DFT results

* monoclinic HfO2 (space group P21/c), S–In complex (S_O–In_Hf), charge state +3, at the O site coordinated by 4 Hf at 2.14–2.25 Å: r2SCAN net Bader charge of one hafnium atom located 3.3 Å from the centre of the defect 2.58 e, net Bader charge of one oxygen atom located 3.5 Å from the centre of the defect -1.38 e, net Bader charge of one hafnium atom located 3.6 Å from the centre of the defect 2.61 e, net Bader charge of one oxygen atom located 3.6 Å from the centre of the defect -1.33 e, net Bader charge of one oxygen atom located 3.9 Å from the centre of the defect -1.37 e, net Bader charge of one oxygen atom located 4.0 Å from the centre of the defect -1.32 e